Computed values

crystal	symmetry	functional	result
GaSr2Si3	Fmmm, #69	DFT-r2SCAN	unscreened intraband plasma energy 4.29 eV; smallest eigenvalue of the unscreened plasma frequency tensor 2.88 eV; lowest plasmon frequency 1.91 eV; extent of the optically clear region above the plasmon energy 0.00 eV; solar-weighted absorptance of an optically thick sample 47 %; daylight transmission at 10 nm thickness 57 %
La2Os2Ge2C	C2/m	DFT-r2SCAN	unscreened intraband plasma energy 2.48 eV; smallest eigenvalue of the unscreened plasma frequency tensor 1.97 eV; lowest plasmon frequency 14.92 eV; solar-weighted absorptance of an optically thick sample 54 %; daylight transmission at 10 nm thickness 29 %; width of the energy range where the principal components of Re ε differ in sign 0.00 eV
AlY5Se4	I4/m, #87	DFT-r2SCAN	unscreened intraband plasma energy 3.66 eV; smallest eigenvalue of the unscreened plasma frequency tensor 3.42 eV; lowest plasmon frequency 15.32 eV; solar-weighted absorptance of an optically thick sample 56 %; daylight transmission at 10 nm thickness 48 %; width of the energy range where the principal components of Re ε differ in sign 0.00 eV
NbHf2Mg3N6	C2/m, #12	DFT-r2SCAN	unscreened intraband plasma energy 3.14 eV; smallest eigenvalue of the unscreened plasma frequency tensor 2.27 eV; lowest plasmon frequency 1.40 eV; extent of the optically clear region above the plasmon energy 1.30 eV; solar-weighted absorptance of an optically thick sample 70 %; daylight transmission at 10 nm thickness 84 %
In5Ru4La9	I4/mmm, #139	DFT-r2SCAN	unscreened intraband plasma energy 2.28 eV; smallest eigenvalue of the unscreened plasma frequency tensor 2.08 eV; lowest plasmon frequency 12.69 eV; solar-weighted absorptance of an optically thick sample 47 %; daylight transmission at 10 nm thickness 21 %; width of the energy range where the principal components of Re ε differ in sign 0.00 eV
PtRhSc2	Fm-3m, #225	DFT-r2SCAN	unscreened intraband plasma energy 6.54 eV; lowest plasmon frequency 12.08 eV; localized surface plasmon resonance quality factor −ε_1/ε_2 at 633 nm 0.97; solar-weighted absorptance of an optically thick sample 37 %; daylight transmission at 10 nm thickness 57 %; average interband dielectric loss factor ε″ over the 800–2500 nm band 17
Ni6Ca2As5	I4/mmm, #139	DFT-r2SCAN	unscreened intraband plasma energy 3.99 eV; smallest eigenvalue of the unscreened plasma frequency tensor 2.98 eV; lowest plasmon frequency 17.48 eV; localized surface plasmon resonance quality factor −ε_1/ε_2 at 633 nm 0.09; solar-weighted absorptance of an optically thick sample 44 %; daylight transmission at 10 nm thickness 37 %
Au2AgPt	Cm, #8	DFT-r2SCAN	unscreened intraband plasma energy 6.62 eV; smallest eigenvalue of the unscreened plasma frequency tensor 6.23 eV; lowest plasmon frequency 22.22 eV; localized surface plasmon resonance quality factor −ε_1/ε_2 at 633 nm 0.53; solar-weighted absorptance of an optically thick sample 33 %; daylight transmission at 10 nm thickness 31 %
AuPtNi2	Pmmm, #47	DFT-r2SCAN	unscreened intraband plasma energy 5.80 eV; smallest eigenvalue of the unscreened plasma frequency tensor 5.63 eV; localized surface plasmon resonance quality factor −ε_1/ε_2 at 633 nm 0.68; solar-weighted absorptance of an optically thick sample 30 %; daylight transmission at 10 nm thickness 24 %; width of the energy range where the principal components of Re ε differ in sign 0.00 eV
Pd2Cu3Ag2	C2/m	DFT-r2SCAN	unscreened intraband plasma energy 6.17 eV; smallest eigenvalue of the unscreened plasma frequency tensor 5.37 eV; localized surface plasmon resonance quality factor −ε_1/ε_2 at 633 nm 0.62; solar-weighted absorptance of an optically thick sample 32 %; daylight transmission at 10 nm thickness 33 %; width of the energy range where the principal components of Re ε differ in sign 0.00 eV
Ag3Ga2Al6	R-3m	DFT-r2SCAN	unscreened intraband plasma energy 7.30 eV; smallest eigenvalue of the unscreened plasma frequency tensor 5.70 eV; lowest plasmon frequency 13.76 eV; localized surface plasmon resonance quality factor −ε_1/ε_2 at 633 nm 1.5; solar-weighted absorptance of an optically thick sample 14 %; daylight transmission at 10 nm thickness 10 %
Al5GaIr6	Cmmm, #65	DFT-r2SCAN	unscreened intraband plasma energy 4.40 eV; solar-weighted absorptance of an optically thick sample 49 %; daylight transmission at 10 nm thickness 33 %; average interband dielectric loss factor ε″ over the 800–2500 nm band 24